When a neutral N interstitial in AlB2-type VB2 (space group P6/mmm) (24-atom cell, B-rich) is calculated with r2SCAN meta-GGA, the formation energy is 5.14 eV.
When a neutral vacant P site (Va_P) (site 2 of 4) in In5Ga3P4As4 (space group R3m, #160) (48-atom simulation cell, with respect to the elemental phases) is calculated with r2SCAN meta-GGA, the formation energy is 3.11 eV.
We ran r2SCAN meta-GGA on a neutral Ge-on-Mg antisite in antifluorite Mg2Ge (space group Fm-3m) (24-atom cell, Ge-rich) and found that its formation energy is 1.14 eV.
We ran PET-OMat-S+D3(BJ) (machine-learned potential) on a neutral vacant P site (Va_P) (site 1 of 3) in Ga8P7As (space group R3, #146) (32-atom simulation cell, with respect to the elemental phases) and found that its formation energy is 2.40 eV.
When a neutral vacant Se site (Va_Se) (site 5 of 5) in NbW3S3Se5 (space group Cm, #8) (24-atom simulation cell, with respect to the elemental phases) is calculated with PET-MAD-S 1.6 (machine-learned potential) (remark: doubtful: it includes the strain energy of another functional's geometry), the formation energy is 3.09 eV.
When a neutral Na vacancy in KNaPdS2 (space group Cmc21) (50-atom cell, from the pure elements) is calculated with PET-OMat-S (machine-learned potential), the formation energy is 1.81 eV.
We ran r²SCAN+SOC on a neutral native Pb interstitial (Pb_i) in PbHgZn2Te4 (space group Pmm2, #25) (32-atom simulation cell, with respect to the elemental phases) (remark: doubtful: it includes the strain energy of another functional's geometry) and found that its formation energy is 1.26 eV.
We ran r2SCAN meta-GGA on a neutral Zr vacancy (next to 1 Hf, 12 Zn and 3 Zr) in HfZr3Zn8 (space group P3m1) (36-atom cell, from the pure elements) and found that its formation energy is 1.61 eV.
When a neutral Pd vacancy in Co4PdNi (space group P-6m2) (54-atom cell, from the pure elements) is calculated with DFT (PBEsol), the formation energy is 0.94 eV.
When a neutral vacant K site (Va_K) (site 2 of 3) in CsK3Au2Sb2 (space group Pm, #6) (32-atom simulation cell, with respect to the elemental phases) is calculated with HSE06 hybrid DFT (remark: doubtful: it includes the strain energy of another functional's geometry), the formation energy is 1.37 eV.
When a neutral vacant Se site (Va_Se) (next to 2 Sb and 1 Sc) in a sheet of ScSbSe2Te (30-atom simulation cell, with respect to the elemental phases) is calculated with DFT-LDA (remark: doubtful: it includes the strain energy of another functional's geometry), the formation energy is 2.17 eV.
We ran HSE06 hybrid DFT on a neutral native Bi interstitial (Bi_i) in Y6PdBi2 (space group P31m, #157) (27-atom simulation cell, with respect to the elemental phases) (remark: doubtful: it includes the strain energy of another functional's geometry) and found that its formation energy is -0.20 eV.
When neutral antisite Pb on the S sublattice (Pb_S) (site 1 of 3) in Pb8S7Se (space group Cmmm, #65) (32-atom simulation cell, with respect to the elemental phases) is calculated with DFT-LDA (remark: doubtful: it includes the strain energy of another functional's geometry), the formation energy is 3.01 eV.
When a neutral vacant O site (Va_O) (4-fold site) in Sr3Sc2Cu2O5Se2 (space group I4/mmm, #139) (28-atom simulation cell, with respect to the elemental phases) is calculated with r2SCAN meta-GGA, the formation energy is 6.77 eV.
We ran HSE06+D3(BJ) on a neutral Se vacancy (site 1 of 3) in Sb2SSeTe (space group P1) (30-atom cell, from the pure elements) (remark: doubtful: it includes the strain energy of another functional's geometry) and found that its formation energy is 1.25 eV.
When a neutral Cu-on-Al antisite (next to 6 Al, 4 Cu and 2 Pt) in Pt3Cu2Al3 (space group P4mm) (32-atom cell, from the pure elements) is calculated with r²SCAN+SOC (remark: doubtful: it includes the strain energy of another functional's geometry), the formation energy is 0.23 eV.
When a neutral Cl vacancy in Cs2NaBiCl6 (space group Fm-3m) (30-atom cell, from the pure elements) is calculated with DFT-LDA (remark: doubtful: it includes the strain energy of another functional's geometry), the formation energy is 3.18 eV.
When a neutral vacant Cu site (Va_Cu) (5-fold site) in K2Y4Cu4Se9 (space group C2/m, #12) (38-atom simulation cell, with respect to the elemental phases) is calculated with r²SCAN+rVV10 (remark: doubtful: it includes the strain energy of another functional's geometry), the formation energy is 0.42 eV.
We ran rVV10 on a neutral vacant Se site (Va_Se) (site 1 of 8) in Zr2SnPtSe8 (space group P3m1, #156) (36-atom simulation cell, with respect to the elemental phases) and found that its formation energy is 2.98 eV.
When a neutral vacant Ti site (Va_Ti) in TiIrGe (space group P-62c, #190) (36-atom simulation cell, with respect to the elemental phases) is calculated with SCAN (remark: doubtful: it includes the strain energy of another functional's geometry), the formation energy is 3.78 eV.
We ran optPBE-vdW on a neutral Ga vacancy (next to 4 P) in In5Ga2P5As2 (space group Imm2) (28-atom cell, from the pure elements) (remark: doubtful: it includes the strain energy of another functional's geometry) and found that its formation energy is 3.91 eV.
We ran r²SCAN+rVV10 on neutral C in an interstitial position (C_i) in HfRhNi2 (space group P4/mmm, #123) (32-atom simulation cell, with respect to the elemental phases) and found that its formation energy is -0.45 eV.
When a neutral native Ti interstitial (Ti_i) in CaPbTi2O6 (space group Amm2, #38) (40-atom simulation cell, with respect to the elemental phases) is calculated with MACE-MPA-0+D3(BJ) (machine-learned potential), the formation energy is 1.62 eV.
We ran r²SCAN+D3(BJ) on a neutral Se interstitial in Hf3Zr2S9Se (space group P3m1) (45-atom cell, from the pure elements) and found that its formation energy is 1.67 eV.
When a neutral vacant As site (Va_As) (next to 2 Al and 2 In) in In3Al2P2As3 (space group Imm2, #44) (30-atom simulation cell, with respect to the elemental phases) is calculated with SevenNet-0 (machine-learned potential), the formation energy is 2.11 eV.
When a neutral vacant S site (Va_S) (site 3 of 5) in TiSn3S5Se3 (space group P1, #1) (24-atom simulation cell, with respect to the elemental phases) is calculated with optB86b-vdW (remark: doubtful: it includes the strain energy of another functional's geometry), the formation energy is 1.65 eV.
We ran r2SCAN meta-GGA on a neutral Se vacancy in Li2RaGeSe4 (space group I-42m) (32-atom cell, from the pure elements) and found that its formation energy is 2.20 eV.
When neutral antisite In on the Al sublattice (In_Al) (site 2 of 2) in InAlN2 (space group Pmn21, #31) (32-atom simulation cell, with respect to the elemental phases) is calculated with r²SCAN+D4, the formation energy is 3.03 eV.
When a neutral vacant Pt site (Va_Pt) (next to 3 S and 3 Se) in TaPt2SSe5 (space group P3m1, #156) (36-atom simulation cell, with respect to the elemental phases) is calculated with rev-vdW-DF2 (remark: doubtful: it includes the strain energy of another functional's geometry), the formation energy is 3.27 eV.
When a neutral vacant O site (Va_O) (site 2 of 2) in MgV2ZrO6 (space group R3, #146) (40-atom simulation cell, with respect to the elemental phases) is calculated with HSE06 hybrid DFT (remark: doubtful: it includes the strain energy of another functional's geometry), the formation energy is 6.17 eV.
When a neutral native S interstitial (S_i) in Ni6AgS8 (space group R-3, #148) (30-atom simulation cell, with respect to the elemental phases) is calculated with DFT (PBEsol), the formation energy is 1.50 eV.
When a neutral vacant Te site (Va_Te) (site 3 of 4) in Sb4SSeTe4 (space group R3m, #160) (40-atom simulation cell, with respect to the elemental phases) is calculated with r²SCAN+D4 (remark: doubtful: it includes the strain energy of another functional's geometry), the formation energy is 1.69 eV.